a Nb<sub>6</sub>Mo(100) slab in No. 12 (10.2 Å thick layer) was studied in r2SCAN+SOC, where its E<sub>surf</sub> equals 2.5 J/m^2.
a Ta<sub>2</sub>Nb<sub>9</sub>(001) slab in No. 12 (6.2 Å thick layer) was studied in PET-OMat-S (machine-learned potential), where its E<sub>surf</sub> equals 2.4 J/m^2.
a ScMoO<sub>4</sub>F(001) slab in No. 12 (14.8 Å thick layer) was studied in HISS (remark: doubtful: it includes the strain energy of another functional's geometry), where its E<sub>surf</sub> equals 0.4 J/m^2.
Within GGA-PBEsol, a VNiGa(10-10) slab in No. 194 (10.7 Å thick layer) is found to have an E<sub>surf</sub> of 2.2 J/m^2.
Within SCAN+rVV10, an Ag<sub>2</sub>TlAsS<sub>4</sub>(010) slab in No. 23 (10.2 Å thick layer) (remark: doubtful: it includes the strain energy of another functional's geometry) is found to have an E<sub>surf</sub> of 0.3 J/m^2.
Within GGA-PBEsol, a CdSiP<sub>2</sub>(110) slab in No. 122 (10.0 Å thick layer) is found to have an E<sub>surf</sub> of 0.8 J/m^2.
The (100) surface of CdHgOSe in Pca21 (13.4 Å film) was studied in HSE (remark: doubtful: it includes the strain energy of another functional's geometry), where its E<sub>surf</sub> equals 0.3 J/m^2.
Within OFR2, the (001) surface of Nb8Pd in Fmmm (20.6 Å film) (remark: doubtful: it includes the strain energy of another functional's geometry) is found to have an E<sub>surf</sub> of 2.6 J/m^2.
Within r²SCAN, a CuSO<sub>4</sub>(101) slab in No. 112 (3.9 Å thick layer) (remark: doubtful: it includes the strain energy of another functional's geometry) is found to have an E<sub>surf</sub> of 0.1 J/m^2.
Within r2SCAN+SOC, a MgZn<sub>2</sub>Te<sub>3</sub>(110) slab in No. 36 (12.8 Å thick layer) (remark: doubtful: it includes the strain energy of another functional's geometry) is found to have an E<sub>surf</sub> of 0.3 J/m^2.
Within HSE, an YRe<sub>4</sub>Si<sub>2</sub>(001) slab in No. 136 (6.2 Å thick layer) (remark: doubtful: it includes the strain energy of another functional's geometry) is found to have an E<sub>surf</sub> of 3.2 J/m^2.
Within rev-vdW-DF2, a PbCdSn<sub>2</sub>Te<sub>4</sub>(010) slab in No. 12 (8.8 Å thick layer) (remark: doubtful: it includes the strain energy of another functional's geometry) is found to have an E<sub>surf</sub> of 0.3 J/m^2.
a Sc<sub>4</sub>Ir<sub>3</sub>Ag(11-20) slab in No. 166 (11.4 Å thick layer) was studied in PET-OMat-S (machine-learned potential), where its E<sub>surf</sub> equals 1.4 J/m^2.
a MgTaRuIr(110) slab in No. 216 (6.6 Å thick layer) was studied in r²SCAN, where its E<sub>surf</sub> equals 2.5 J/m^2.
The (11-20) surface of CdZn2S2Te in P3m1 (4.1 Å film) was studied in r²SCAN, where its E<sub>surf</sub> equals 0.3 J/m^2.
Within r²SCAN, the (001) surface of Zn2ZrGe2 in Cmcm (3.8 Å film) is found to have an E<sub>surf</sub> of 1.2 J/m^2.
a Ba<sub>3</sub>RhC<sub>3</sub>N<sub>3</sub>(0001) slab in No. 176 (11.5 Å thick layer) was studied in vdW-DF-cx (remark: doubtful: it includes the strain energy of another functional's geometry), where its E<sub>surf</sub> equals 0.8 J/m^2.
an YV<sub>2</sub>Al<sub>4</sub>(101) slab in No. 139 (12.3 Å thick layer) was studied in SOGGA (remark: doubtful: it includes the strain energy of another functional's geometry), where its E<sub>surf</sub> equals 2.0 J/m^2.
Within r2SCAN+SOC, a Ca<sub>2</sub>YAu<sub>2</sub>AgIn<sub>3</sub>(010) slab in No. 38 (13.5 Å thick layer) (remark: doubtful: it includes the strain energy of another functional's geometry) is found to have an E<sub>surf</sub> of 1.0 J/m^2.
a CaGa<sub>4</sub>(010) slab in No. 12 (12.1 Å thick layer) was studied in SCAN+rVV10 (remark: doubtful: it includes the strain energy of another functional's geometry), where its E<sub>surf</sub> equals 1.1 J/m^2.
Within r²SCAN, an In<sub>2</sub>GaAlTe<sub>4</sub>(100) slab in No. 121 (12.4 Å thick layer) is found to have an E<sub>surf</sub> of 0.2 J/m^2.
Within GGA-PBEsol, a VPtGa(110) slab in No. 107 (9.8 Å thick layer) is found to have an E<sub>surf</sub> of 2.0 J/m^2.
Within PET-OMat-S (machine-learned potential), a Cs<sub>4</sub>KH<sub>5</sub>(11-20) slab in No. 166 (4.3 Å thick layer) is found to have an E<sub>surf</sub> of 0.1 J/m^2.
Within GGA-PBEsol, a Fe<sub>5</sub>Ir(010) slab in No. 65 (4.3 Å thick layer) is found to have an E<sub>surf</sub> of 3.0 J/m^2.